* Hg2 Mg1 Pb2 Te5 [Imm2, orthorhombic]: r2SCAN density 6.160 g/cm^3, avg. NN distance rNN 2.903 Å, lattice constant a 4.752 Å, cell parameter along the b axis 4.755 Å, unit cell dimension c 35.26 Å, mean distance between the lead site and the 4 closest atoms 3.142 Å
* Rb2MoOCl5 [I4mm]: HSE06 density 2.953 g/cm^3, avg. NN distance rNN 2.506 Å, lattice constant a 7.207 Å, unit cell dimension c 9.963 Å, mean distance between the rubidium site and the 12 closest atoms 3.589 Å
* As4 Se7 Sn1 [P-3m1, trigonal]: rev-vdW-DF2 density 5.688 g/cm^3, avg. NN distance rNN 2.728 Å, lattice constant a 3.875 Å, unit cell dimension c 21.80 Å, mean distance between the arsenic site and the 6 closest atoms 2.748 Å
* Al2 In3 N2 Sb3 [R3m, rhombohedral]: r2SCAN density 5.407 g/cm^3, avg. NN distance rNN 2.355 Å, lattice constant a 4.078 Å, unit cell dimension c 50.66 Å, mean distance between the antimony site and the 4 closest atoms 2.668 Å
* Gd1 Rb1 S2 [P6_3/mmc, hexagonal]: PBEsol density 4.723 g/cm^3, avg. NN distance rNN 2.898 Å, lattice constant a 4.060 Å, unit cell dimension c 15.12 Å, mean distance between the gadolinium site and the 6 closest atoms 2.767 Å
* C28 Cl14 O6 [P2_1/c, monoclinic]: rVV10 density 2.028 g/cm^3, avg. NN distance rNN 1.465 Å, lattice constant a 7.202 Å, cell parameter along the b axis 9.332 Å, unit cell dimension c 23.10 Å, conventional unit-cell parameter β 101.6 deg
* Zn2SnGeAs4 [Fmm2]: r2SCAN density 5.411 g/cm^3, avg. NN distance rNN 2.470 Å
* Al4 Ga1 Mn5 [P4/mmm, tetragonal]: r2SCAN density 5.415 g/cm^3, avg. NN distance rNN 2.618 Å, lattice constant a 3.042 Å, unit cell dimension c 14.99 Å, mean distance between the manganese site and the 8 closest atoms 2.622 Å
* TaV7 [I4/mmm]: PBEsol density 8.221 g/cm^3, avg. NN distance rNN 2.576 Å, lattice constant a 4.248 Å, unit cell dimension c 12.03 Å, mean distance between the vanadium site and the 8 closest atoms 2.599 Å
* Cd3 Hg2 Se4 Te1 [Imm2, orthorhombic]: r2SCAN density 6.476 g/cm^3, avg. NN distance rNN 2.672 Å, lattice constant a 4.420 Å, cell parameter along the b axis 22.03 Å, unit cell dimension c 6.224 Å, mean distance between the mercury site and the 4 closest atoms 2.687 Å
* V3Cr2 [R-3m]: r2SCAN density 6.895 g/cm^3, avg. NN distance rNN 2.464 Å, lattice constant a 4.044 Å, unit cell dimension c 13.10 Å, mean distance between the chromium site and the 8 closest atoms 2.500 Å
* CdHg4S5 [I-4]: r2SCAN density 6.861 g/cm^3, avg. NN distance rNN 2.559 Å, lattice constant a 9.370 Å, unit cell dimension c 5.927 Å, mean distance between the sulfur site and the 4 closest atoms 2.566 Å
* CdVO3 [I4/mcm]: r2SCAN density 6.591 g/cm^3, avg. NN distance rNN 2.000 Å, lattice constant a 5.310 Å, unit cell dimension c 7.555 Å, mean distance between the vanadium site and the 6 closest atoms 1.921 Å
* O6 Ta1 Ti2 [P-31m, trigonal], P-31m ordered phase, 33% dissimilar pairs: r2SCAN density 6.264 g/cm^3, avg. NN distance rNN 1.954 Å, lattice constant a 5.081 Å, unit cell dimension c 8.839 Å
* Hf1 N3 Nb1 Ta1 [P3m1, trigonal]: PBEsol density 12.72 g/cm^3, avg. NN distance rNN 2.196 Å, lattice constant a 3.121 Å, unit cell dimension c 7.650 Å, mean distance between the hafnium site and the 6 closest atoms 2.217 Å
* Al1 Ir2 Ta2 [P4/mbm, tetragonal]: r2SCAN density 15.23 g/cm^3, avg. NN distance rNN 2.695 Å, lattice constant a 7.572 Å, unit cell dimension c 2.940 Å, mean distance between the iridium site and the 9 closest atoms 2.747 Å
* Cl5 Cu1 Fr2 [P4/mmm, tetragonal]: r2SCAN density 4.148 g/cm^3, avg. NN distance rNN 2.664 Å, lattice constant a 7.306 Å, unit cell dimension c 5.151 Å, avg. 1NN shell distance (Cl site) 2.383 Å
* Ba1 Hf1 O8 Sb2 [P-3m1, trigonal]: r2SCAN density 5.342 g/cm^3, avg. NN distance rNN 1.965 Å, lattice constant a 5.797 Å, unit cell dimension c 7.341 Å, mean distance between the antimony site and the 4 closest atoms 1.871 Å
* LiAlS2 (lithium aluminum disulfide) [I-42d, tetragonal]: HSE06 density 2.063 g/cm^3, avg. NN distance rNN 2.302 Å, lattice constant a 5.563 Å, unit cell dimension c 10.20 Å, mean distance between the lithium site and the 4 closest atoms 2.438 Å
* Cu3 Ni1 Ta12 [I4/mmm, tetragonal]: r2SCAN density 15.28 g/cm^3, avg. NN distance rNN 2.745 Å, lattice constant a 5.537 Å, unit cell dimension c 17.15 Å, mean distance between the tantalum site and the 12 closest atoms 2.898 Å
* Nb3W5 [Im-3m], -1.2% biaxial strain in the (001) plane: r2SCAN density 15.23 g/cm^3, avg. NN distance rNN 2.768 Å, minimum first-shell coordination distance d_min of W 2.768 Å, d_max from W to its first coordination shell 2.768 Å, out-of-plane strain ε⊥ for the (001) orientation 1.020 %
* IrNi12Ga3 [P4/mmm]: r2SCAN density 10.23 g/cm^3, avg. NN distance rNN 2.495 Å, lattice constant a 3.562 Å, unit cell dimension c 14.14 Å, mean distance between the iridium site and the 12 closest atoms 2.526 Å
* C56H62Sn2 [P-1]: rVV10 density 1.445 g/cm^3, avg. NN distance rNN 1.155 Å, lattice constant a 8.381 Å, cell parameter along the b axis 11.24 Å, unit cell dimension c 12.28 Å, mean distance between the tin site and the 4 closest atoms 2.189 Å
* Re1 Te4 Ti1 [Pmmn, orthorhombic]: rev-vdW-DF2 density 8.097 g/cm^3, avg. NN distance rNN 2.720 Å, lattice constant a 3.576 Å, cell parameter along the b axis 13.58 Å, unit cell dimension c 6.288 Å, mean distance between the titanium site and the 10 closest atoms 3.077 Å